First-principles data

crystal, space group, case, functional, result
In2GaP3, "Imm2, No. 44", +1.6% axial strain along [010] at fixed cross-section, DFT (PBEsol), lowest Γ-point phonon frequency excluding acoustic modes (imaginary reported as negative) 66.82 cm⁻¹
Mg2SnSiN4, I-4, -, mBJ, directionally averaged hole effective mass (harmonic mean) 1.281 m0
In2Ga2AlSb5, Imm2, -3% biaxial strain in the (001) plane, PBE+D3(BJ), average volume per atom 30.7 Å³/atom
Cd3HgS2Se2, "Cm, No. 8", -, DFT (r2SCAN), directionally averaged hole effective mass (harmonic mean) 0.278 m0
BaSrRu2O6, "Amm2, No. 38", uniaxially strained by +1% along [100], DFT (PBE), average volume per atom 13.0 Å³/atom
BiSbSeTe2, -, "nanosheet, ε_yy = +4.5%, other strain components zero, y in-plane and ⊥ shortest lattice vector", PBE0@PBE, calculated lowest direct band-gap energy E_dir 1.675 eV
Co3Ag3Sn2, P4mm, at 10 GPa, DFT (PBEsol), net magnetic moment μ 0.09 μB/atom
SnMgGe2N4, "Cm, No. 8", under biaxial strain of -1.2% in the (001) plane, DFT (PBEsol), lattice parameter a 8.822 Å; cell length b 5.509 Å; c lattice constant 5.126 Å; density 5.452 g/cm^3; avg. NN distance r_NN 1.903 Å; minimum first-shell coordination distance d_min of N 1.813 Å